With a constant relaxation time in r²SCAN with spin-orbit coupling, we obtain for Heusler Ru2TiSn (temperature: 300, doping: 20) a Seebeck coefficient with 10²⁰ electrons per cm³ at 300 K from the bands alone of -305 μV/K and a Seebeck coefficient with 10²⁰ holes per cm³ at 300 K from the bands alone of 65 μV/K.